Simulation summary

Task: estimate the HSE06 ΔSCF result for a Si atom (bonded to 4 O at 1.57 to 1.77 Å; 2.5 Å from the defect's centre; 5.3 Å into the amorphous SiO2 from the interface) at a Si dangling bond (backed by three O) (charge +1; 3.4 Å into the amorphous SiO2 from the interface) in a stack of SiO2 on Si(001) (remark: atoms' shifts narrowly missed their lab check; one small model of the interface; the frozen core made Si's shifts 12% too large in test molecules).
Answer: defect-induced shift in the Si 2p binding energy of the same atom 1.86 eV

Task: estimate the PBEsol ΔSCF on HSE06 geometries result for a Si atom (bonded to 3 C at 1.80 to 1.81 Å; 2.4 Å from the defect's centre; 6.1 Å into the 4H-SiC from the interface at the Si face (0001) of 4H-SiC) at a C vacancy with 3 N in place of 3 Si beside it (charge +3; 3.7 Å into the 4H-SiC from the interface at the Si face (0001) of 4H-SiC) in a stack of SiO$_2$ on the {0001} faces of 4H-SiC (remark: atoms' shifts narrowly missed their lab check; one small model of the interface; includes a wider rearrangement of the stack; atoms move off their sites; the frozen core made Si's shifts 12% too large in test molecules).
Answer: Si 2p XPS chemical shift from the mean binding energy in the defect-free 4H-SiC interior 0.90 eV, initial-state contribution to the Si 2p core-level shift relative to the mean line position inside defect-free 4H-SiC 1.67 eV and final-state contribution to the Si 2p core-level shift relative to the mean line inside defect-free 4H-SiC -0.77 eV

Q: What does PBEsol ΔSCF on r2SCAN geometries give for a pair made of substitutional carbon and a hydrogen interstitial defect ($\mathrm{C_{Si}}$–$\mathrm{H_{i}}$) in Si (charge -1, atom: Si with 3 Si at 2.29 to 2.30 Å, 2.0 Å from the defect) (remark: such values missed their lab check; one k-point can split like atoms by about 0.3 eV; the frozen core may make Si's shifts 10 to 20% too large; less sure, as charge may have moved towards the hole)?
A: The Si 2p core-electron binding energy shift (ΔCEBE) relative to the pristine lattice is -1.23 eV.

Q: What does r2SCAN ΔSCF on HSE06 geometries give for the mean line of the regular Si atoms inside the amorphous SiO2 on the channel's upper face in a stack of La-doped HfO$_2$/SiO$_2$ gate stack on Si(001) (remark: one small model of the interface; the frozen core made Si's shifts 12% too large in test molecules; includes this model's interface dipole)?
A: The Si 2p core-level shift with respect to the mean binding energy in the silicon interior is 3.88 eV.